First-principles data

Compound  Symmetry  Case  Functional  Remark  Energy of the overall reaction per atom removed [eV]
β-PbF2(111)  -  reaction Pb* + 2 F* + CH4(g) → Pb vacancy + PbF(CH3)(g) + HF(g) at a top Pb atom (originally bonded to 7 F), 1.35 nm² cell  HSE06-D3(BJ)//r²SCAN+rVV10  r2SCAN+rVV10 missed its lab check on which materials etch; the vacancy's form may be peculiar to r2SCAN+rVV10  4.65
amorphous AlF3  -  reaction Al* + 3 F* + 3 HBr(g) → Al vacancy + AlBr3(g) + 3 HF(g) at a top Al atom (originally bonded to 5 F), 1.39 nm² cell  ωB97M-V//r²SCAN+rVV10  r2SCAN+rVV10 missed its lab check on which materials etch; one site of one small amorphous model  4.85
CoCl2(10-14) surface with one added formula unit of CoCl2  -  reaction Co* + 2 Cl* + pyridine(g) → CoCl2(py)(g) (py = pyridine) at the added Co atom (originally bonded to 4 Cl), A = 1.49 nm² per surface cell  rev-vdW-DF2//r²SCAN+rVV10  not checked against measurements  -0.06
HfF4 surface with (100) orientation  -  reaction Hf* + 4 F* + HCOOH(g) → Hf vacancy + HfF3(HCOO)(g) + HF(g) at a top Hf atom (originally bonded to 6 F), A = 1.52 nm² per surface cell  ωB97M-V//r²SCAN+rVV10  r2SCAN+rVV10 missed its lab check on which materials etch  3.84
(100) crystal face of the δ form of ZnCl2  -  reaction Zn* + 2 Cl* + en(g) → Zn vacancy + ZnCl2(en)(g) (en = ethylenediamine) at a top Zn atom (originally bonded to 4 Cl), A = 1.82 nm² per surface cell  ωB97M-V//r²SCAN+rVV10  not checked against measurements  0.80
bare rutile TiO2(110)  -  reaction Ti* + 4 CF3COOH(g) → Ti vacancy holding 4 H + Ti(CF3COO)4(g) at a top Ti atom (originally bonded to 5 O), 1.15 nm² cell  RPBE//r²SCAN+rVV10  r2SCAN+rVV10 missed its lab check on which materials etch; sensitive to the slab's thickness  0.22
bulk crystalline LaF3  P-3c1  etch reaction LaF3(s) + 2 N2H4(g) → LaF3(N2H4)2(g)  ωB97M-V//r²SCAN+rVV10  only r2SCAN+rVV10 has a lab check's verdict  2.62
amorphous HfO2 with 6.7 F per nm²  -  reaction Hf* + 4 F* + 2 Ga(NMe2)3(g) → Hf vacancy + HfF2(NMe2)2(g) + 2 GaF(NMe2)2(g) at a top Hf atom (originally bonded to 5 F and 1 O), 1.19 nm² cell  ωB97M-V//r²SCAN+rVV10  r2SCAN+rVV10 missed its lab check on which materials etch; one patch of a glass that a learned potential made; the surface is metastable, as it has a lower form  5.34
MgF2 surface with (110) orientation  -  reaction Mg* + 2 F* + TMEDA(g) → Mg vacancy + MgF2(TMEDA)(g) (TMEDA = tetramethylethylenediamine) at a top Mg atom (originally bonded to 5 F), A = 1.58 nm² per surface cell  RPBE//r²SCAN+rVV10  not checked against measurements  2.72
bare wurtzite ZnO(10-10)  -  reaction Zn* + 2 HCl(g) + 2 N2H4(g) → Zn vacancy holding 2 H + ZnCl2(N2H4)2(g) at a top Zn atom (originally bonded to 3 O), 1.34 nm² cell  rev-vdW-DF2//r²SCAN+rVV10  not checked against measurements; the last uptake includes an O atom's return to its site  -3.07
Cu(111) with one atom added on the surface  -  reaction Cu* + 2 HCOOH(g) → Cu(HCOO)2(g) + H2(g) at the added Cu atom (originally bonded to 3 Cu), A = 1.37 nm² per surface cell  RPBE//r²SCAN+rVV10  not checked against measurements  0.86
LiF surface with (100) orientation  -  reaction Li* + F* + H(Me2amd)(g) → Li vacancy + Li(Me2amd)(g) + HF(g) (Me2amd = N,N'-dimethylacetamidinate) at a top Li atom (originally bonded to 5 F), A = 1.18 nm² per surface cell  HSE06-D3(BJ)//r²SCAN+rVV10  r2SCAN+rVV10 missed its lab check on which materials etch  4.61
fluorinated α-Al2O3(0001), with 15.3 F per nm²  -  reaction Al* + 3 F* + 2 CH4(g) → Al vacancy + AlF(CH3)2(g) + 2 HF(g) at a top Al atom (originally bonded to 3 O and 3 F), 1.37 nm² cell  r²SCAN+rVV10  this method missed its lab check on which materials etch  8.66
ZnF2(110) surface with one added formula unit of ZnF2  -  reaction Zn* + 2 F* + CH4(g) → ZnF(CH3)(g) + HF(g) at the added Zn atom (originally bonded to 5 F), A = 1.65 nm² per surface cell  rev-vdW-DF2//r²SCAN+rVV10  r2SCAN+rVV10 missed its lab check on which materials etch  2.34
BaF2 surface with (111) orientation  -  reaction Ba* + 2 F* + HI(g) → Ba vacancy + BaFI(g) + HF(g) at a top Ba atom (originally bonded to 7 F), A = 1.48 nm² per surface cell  r²SCAN+rVV10  this method missed its lab check on which materials etch  5.54
(-111) face of β-ZrF4  -  reaction Zr* + 4 F* + 2 CH3OH(g) → Zr vacancy + ZrF2(OCH3)2(g) + 2 HF(g) at a top Zr atom (originally bonded to 6 F), A = 1.80 nm² per surface cell  r²SCAN+rVV10  this method missed its lab check on which materials etch  3.58
bulk In2O3  Ia-3  etch reaction 1/2 In2O3(s) + 3 Htfac(g) → In(tfac)3(g) + 1.5 H2O(g) (tfac = trifluoroacetylacetonate)  HSE06-D3(BJ)//r²SCAN+rVV10  only r2SCAN+rVV10 has a lab check's verdict  0.09
bulk crystalline SrF2  Fm-3m  etch reaction SrF2(s) + Hacac(g) → SrF(acac)(g) + HF(g)  r²SCAN+rVV10  -  4.14
amorphous AlOF  -  reaction Al* + 3 F* + 2 CO(g) → Al vacancy + AlF3(CO)2(g) at a top Al atom (originally bonded to 4 F and 2 O), in a rebuilt form of the surface, 1.39 nm² cell  rev-vdW-DF2//r²SCAN+rVV10  not checked against measurements; one site of one small amorphous model  3.69
(01-12) GaF3 at the fivefold site  -  reaction Ga* + 3 F* + 2 HI(g) → Ga vacancy + GaFI2(g) + 2 HF(g) at a top Ga atom (originally bonded to 5 F), A = 2.01 nm² per surface cell  r²SCAN+rVV10  this method missed its lab check on which materials etch  3.55
fluorinated rutile SnO2(110) surface with F coverage of 9.3 nm⁻²  -  reaction Sn* + 4 F* + 4 HCl(g) → Sn vacancy + SnCl4(g) + 4 HF(g) at a top Sn atom (originally bonded to 5 O and 1 F), A = 1.29 nm² per surface cell  r²SCAN+rVV10  this method missed its lab check on which materials etch; sensitive to the slab's thickness; the last uptake includes an O atom's return to its site  4.50
bulk crystalline LaCl3  P63/m  etch reaction LaCl3(s) + 3 Hacac(g) → La(acac)3(g) + 3 HCl(g)  rev-vdW-DF2//r²SCAN+rVV10  only r2SCAN+rVV10 has a lab check's verdict  2.40
bare Cr2O3(01-12)  -  reaction Cr* + 3 Hhfac(g) → Cr vacancy holding 3 H + Cr(hfac)3(g) at a top Cr atom (originally bonded to 5 O), 1.32 nm² cell  ωB97M-V//r²SCAN+rVV10  r2SCAN+rVV10 missed its lab check on which materials etch  -2.60
m-HfO2(-111) fluorinated to 18.3 F per nm²  -  reaction Hf* + 4 F* + 3 Ga(NMe2)3(g) → Hf vacancy + HfF(NMe2)3(g) + 3 GaF(NMe2)2(g) at a top Hf atom (originally bonded to already come out onto the surface, 6.3 Å from its site, and has 6 F), rebuilt surface structure, A_cell = 1.31 nm²  rev-vdW-DF2//r²SCAN+rVV10  r2SCAN+rVV10 missed its lab check on which materials etch; the surface has many rebuilt forms, and lower ones may exist; the surface is metastable, as it has a lower form  3.47
Co(0001) with one atom added on the surface  -  reaction Co* + 3 PF3(g) → Co(PF3)3(g) at the added Co atom (originally bonded to 3 Co), A = 1.31 nm² per surface cell  RPBE//r²SCAN+rVV10  not checked against measurements  -0.19
m-ZrO2(-111) fluorinated to 18.0 F per nm²  -  reaction Zr* + 4 F* + CH4(g) → Zr vacancy + ZrF3(CH3)(g) + HF(g) at a top Zr atom (originally bonded to already come out onto the surface, 6.4 Å from its site, and has 6 F), rebuilt surface structure, A_cell = 1.33 nm²  rev-vdW-DF2//r²SCAN+rVV10  r2SCAN+rVV10 missed its lab check on which materials etch; the surface has many rebuilt forms, and lower ones may exist; the surface is metastable, as it has a lower form  4.34
NiCl2(10-14) surface with one added formula unit of NiCl2  -  reaction Ni* + 2 Cl* + Hhfac(g) → NiCl(hfac)(g) + HCl(g) at the added Ni atom (originally bonded to 4 Cl), A = 1.44 nm² per surface cell  HSE06-D3(BJ)//r²SCAN+rVV10  r2SCAN+rVV10 missed its lab check on which materials etch  1.25
bulk crystalline CuCl2  C2/m  etch reaction CuCl2(s) + 2 N2H4(g) → CuCl2(N2H4)2(g)  RPBE//r²SCAN+rVV10  only r2SCAN+rVV10 has a lab check's verdict  -1.09
fluorinated bixbyite Y2O3(111), F areal density 3.1 × 10¹⁴ cm⁻²  -  reaction Y* + 3 F* + Hhfac(g) → Y vacancy + YF2(hfac)(g) + HF(g) at a top Y atom (originally bonded to 3 O and 3 F), A = 1.94 nm² per surface cell  ωB97M-V//r²SCAN+rVV10  r2SCAN+rVV10 missed its lab check on which materials etch  8.17
HfF4(100) surface with one added formula unit of HfF4  -  reaction Hf* + 4 F* + 3 HCl(g) → HfFCl3(g) + 3 HF(g) at the added Hf atom (originally bonded to 6 F), A = 1.52 nm² per surface cell  rev-vdW-DF2//r²SCAN+rVV10  r2SCAN+rVV10 missed its lab check on which materials etch  2.02